When Ga5N2P2As (space group R3m) is calculated with DFT (PBE) (remark: doubtful: it includes the strain energy of another functional's geometry), the ΔHf is -0.1 eV atom⁻¹.
We ran DFT (PBE) on anatase-type zirconium oxide(001) (5.4 Å thick film) and found that its ionization potential is 5.9 eV.
We ran HSE06 hybrid DFT on a thin film exposing the (101) face of silver monoxide (roughly 8 angstroms thick) and found that its theoretical VBM–CBM gap is 0.0 eV.
We ran DFT (PBE) on L10 CoPt(110) (7.5 Å thick film) and found that its magnetic moment per atom is 1.2 μB per atom.
We ran PBE+D3(BJ) on Ba₃BiGaO₂Sr₃ (space group #115) (remark: doubtful: it includes the strain energy of another functional's geometry) and found that its E_mix (ref. Ba₆GaBiO₂ and Sr₆GaBiO₂, both P4/mmm) is 17.81 meV/atom.
We ran PET-OMAD-S (machine-learned potential) on Cd2HgZnS2Se2 (space group Aem2) and found that its B0 is 58 GPa.
When Al2O3 (space group R-3) is calculated with r2SCAN meta-GGA, the a-axis length is 4.800 Å and the cell parameter along the c axis is 13.40 Å.
We ran r2SCAN+rVV10 on the Bi_Te defect (site 2 of 4) in PbSeSn₄Te₄ (space group #42) (1 out of 12) (remark: doubtful: it includes the strain energy of another functional's geometry) and found that its substitutional energy is 1.4 eV.
We ran DFT (PBEsol) on F₄MgZn(100) (space group #65) (6.7 Å thick film) and found that its ionization potential is 9.2 eV.
When a 2D form of yttrium monochloride (space group #166) (number of layers: 1) is calculated with DFT (PBEsol), the work function Φ is 4.8 eV.
When Pb₄Se₅Sn(100) (space group #139) (6.4 Å thick film) is calculated with DFT (PBE), the work function Φ is 3.9 eV.
When a sheet of WMoO6 (space group Amm2) (1 layer) is calculated with rVV10 (remark: doubtful), the ionization potential is 8.7 eV.
We ran DFT-LDA on the Se_N defect (site 2 of 6) in AlB₅N₆ (space group #8) (1 out of 18) and found that its theoretical gap between the highest occupied and lowest unoccupied levels is 0.385 eV.
When PdSSe (space group #14) is calculated with PW91, the theoretical gap between the highest occupied and lowest unoccupied levels is 0.023 eV.
We ran DFT (PBE) on 2H-carborundum(101̄0) (space group #186) (5.4 Å thick hydrogen-passivated film) and found that its conduction band minimum below the vacuum level is 1.6 eV.
When a sheet of ScNbPTe2 (space group R3m) (2 layers) is calculated with PBE+D3(BJ) (remark: doubtful), the work function Φ is 4.6 eV.